Computed values

Q: What does the Bethe-Salpeter equation (on r2SCAN's bands, from HSE06's gap) give for Ba3InB3O9 (No. 148) (gap: HSE06)?
A: The energy of the lowest optically active exciton (with Eg from HSE06) is 4.89 eV.